ZrHf3O in R-3m, substitutional Sn impurity at the Zr site (Sn_{Zr}), on 1 of 7 sublattice sites / DFT (r2SCAN) / D(E) averaged from about 0.4 eV below to about 0.4 eV above E_F 0.672 states/eV per atom
TiHf3Se5Te3 in P3m1 / TASK / D(E) averaged from about 0.4 eV below to about 0.4 eV above E_F 0.225 states/eV per atom
Ni7Ir3 in C2/m / hybrid DFT (HSE06) / D(E) averaged from about 0.4 eV below to about 0.4 eV above E_F 0.890 states/eV per atom
Hf5Ge3 in P63/mcm, substitutional La impurity at the Hf site (La_{Hf}) (8-fold site), on 1 of 20 sublattice sites / DFT-LDA / D(E) averaged from about 0.4 eV below to about 0.4 eV above E_F 0.553 states/eV per atom
AgPd2Zr in P4/mmm / DFT (PBEsol) / D(E) averaged from about 0.4 eV below to about 0.4 eV above E_F 0.425 states/eV per atom
Pb2CdS2Se in I4/mmm / optB88-vdW / D(E) averaged from about 0.4 eV below to about 0.4 eV above E_F 0.138 states/eV per atom
In6AgAuNi4 in P2/m, neutral Ag antisite on the Ni site (Ag_{Ni}) (site 3 of 4), 36-atom supercell / hybrid DFT (HSE06) / D(E) averaged from about 0.4 eV below to about 0.4 eV above E_F 0.330 states/eV per atom
W3Cr2Sc in Cm / hybrid DFT (HSE06) / D(E) averaged from about 0.4 eV below to about 0.4 eV above E_F 0.533 states/eV per atom / enthalpy of mixing ΔH_mix from the C2/m end members ScCr5 and ScW5 -48.11 meV atom⁻¹